Calculations on the dissociation of Mo(NH)(OH)Cl2* into Mo(OH)Cl2* and NH* on Mo/N-terminated β-Mo2N(001) with rev-vdW-DF2 yield a Mo–N distance in the transition state, breaking bond of 2.75 Å, a modulus of the imaginary harmonic frequency of the transition structure on a rigid slab of 90 cm⁻¹, a Q_ads^TS (Bader, net) of -1.64 e and an E_ZPE(TS) − E_ZPE(IS) of -0.03 eV. Calculations on the reaction Mo((CH3)3CN)2(N(CH3)2)2* → Mo((CH3)3CN)2(N(CH3)2)* + N(CH3)2* on Si-terminated tetragonal MoSi2(112) precovered with 15.7 Si per nm² (1.65 nm² cell) with rev-vdW-DF2 (remark: the surface itself rearranges; the layer rearranges into a lower form than its reference; the search may have missed a lower arrangement of the layer; the layer is metastable) yield a Mo–N distance in the transition state, breaking bond of 3.08 Å, a modulus of the imaginary harmonic frequency of the transition structure on a rigid slab of 53 cm⁻¹, a Q_ads^TS (Bader, net) of -1.14 e and an E_ZPE(TS) − E_ZPE(IS) of 0.00 eV. With rev-vdW-DF2, we obtain for the reaction Mo(CH3NCH2)(N(CH3)2)3* → Mo(N(CH3)2)3* + CH3NCH2* on Mo(110) a Mo–N distance in the transition state, breaking bond of 2.96 Å, a modulus of the imaginary harmonic frequency of the transition structure on a rigid slab of 143 cm⁻¹, a Q_ads^TS (Bader, net) of -1.20 e and an E_ZPE(TS) − E_ZPE(IS) of 0.00 eV. With rev-vdW-DF2, we obtain for the reaction Mo(N(CH3)2)2* → Mo(N(CH3)2)* + N(CH3)2* on Si-terminated Mo3Si(110) a Mo–N distance in the transition state, breaking bond of 3.13 Å, a modulus of the imaginary harmonic frequency of the transition structure on a rigid slab of 120 cm⁻¹, a Q_ads^TS (Bader, net) of -0.39 e and an E_ZPE(TS) − E_ZPE(IS) of -0.05 eV.